Computed values

[DFT (r2SCAN)] rhombohedral SrCa2Mg2Ga2 (R-3m): hyperbolic window width = 0.00 eV, mean imaginary part of the interband dielectric function from 800 to 2500 nm = 21
[DFT (r2SCAN)] tetragonal BaRhPdSn2 (P4/nmm): hyperbolic window width = 0.00 eV, mean imaginary part of the interband dielectric function from 800 to 2500 nm = 35
[DFT (r2SCAN)] WMoRuRh (Pmmm): hyperbolic window width = 0.00 eV, mean imaginary part of the interband dielectric function from 800 to 2500 nm = 33
[DFT (r2SCAN)] tetragonal Ca2Pd4As3P (P-4m2): hyperbolic window width = 0.00 eV, mean imaginary part of the interband dielectric function from 800 to 2500 nm = 39
[DFT (r2SCAN)] tetragonal Sr2PdAu3Sn4 (P-4m2): hyperbolic window width = 0.00 eV, mean imaginary part of the interband dielectric function from 800 to 2500 nm = 28
[DFT (r2SCAN)] orthorhombic V12WGe3 (Pmmm): hyperbolic window width = 0.00 eV, mean imaginary part of the interband dielectric function from 800 to 2500 nm = 63
[DFT (r2SCAN)] orthorhombic Mg2AgSn2 (Cmmm): hyperbolic window width = 0.00 eV, mean imaginary part of the interband dielectric function from 800 to 2500 nm = 68
[DFT (r2SCAN)] monoclinic Sc3IrGa3 (C2/m): hyperbolic window width = 0.00 eV, mean imaginary part of the interband dielectric function from 800 to 2500 nm = 35